DFT results

DFT-r2SCAN predicts that a (170)-oriented surface of orthorhombic MgCoGa2 (space group Cmcm, #63) (non-spin-polarized) has a work function of 3.68 eV.

DFT-r2SCAN predicts that hexagonal Ca2Rh12Si7 (space group P-6, #174) has a ΔHf of -0.92 eV/atom.

DFT-r2SCAN gives rhombohedral Sc2VRe3 (space group R-3m, #166) (remark: the magnetic order is undecided) a total magnetic moment per atom of 0.03 μ_B/atom.

DFT-r2SCAN predicts that rhombohedral Li3Sc5Te8 (space group R-3m, #166) has a mean atomic volume of 25.7 Å³/atom.

r2SCAN+rVV10 gives rhombohedral Cs6BaBr8 (space group R-3, #148) a mean atomic volume of 44.5 Å³/atom.

r2SCAN+rVV10 gives NiTe (space group P42/m) a bulk modulus K of 85 GPa. Experiment gives NiTe (P63/mmc) a bulk modulus of 103 GPa.

DFT-r2SCAN predicts that W2Si (space group I4/mcm) has a mass density of 15.22 g cm⁻³, an E_hull (compound itself excluded from the hull) of 22 meV per atom, an E_coh of 7.01 eV/atom and a D(EF) of 0.54 per eV per atom.

RPBE gives the (111) surface of Pd3Se4 (space group Fd-3m) a ΔE_O (RPBE) of 1.95 eV.

DFT-r2SCAN predicts that a native oxygen interstitial (O_i) in pseudowollastonite-type SrSiO3 has a binding energy for single-O insertion of -1.21 eV, an effective volume of one added oxygen atom of 9.6 Å^3 and a change in total magnetic moment of the cell on adding one O atom of 0.00 Bohr magnetons.

DFT-HSE06 gives hexagonal KCuTe (space group P63/mmc, #194) a calculated band gap of 1.65 eV.

DFT-r2SCAN predicts that orthorhombic SrCaSn (space group Pnma, #62) has a ΔHf of -0.81 eV/atom.

DFT-r2SCAN predicts that monoclinic CaMg5O6 (space group C2/m, #12) has a mean atomic volume of 10.0 Å³/atom.

DFT-r2SCAN predicts that a (110)-oriented surface of tetragonal Hf2Cu2In (space group P42/mnm, #136) has a surface energy γ of 1.91 J m⁻².

r2SCAN+rVV10 gives MnNi4 (space group I4/m) a total magnetic moment per atom of 1.29 μ_B/atom. As measured, Ni0.8Mn0.2 (alloy) has a saturation moment per atom of 0.43 μB (96 K, at elevated temperature, not extrapolated to 0 K, magnetization).

DFT-HSE06 predicts that LuYO3 (space group Pnma) has a calculated minimum direct band gap of 6.17 eV.

r2SCAN+rVV10 gives tetragonal CaTb2Zn3 (space group P4/mmm, #123) a ΔHf of -0.34 eV/atom.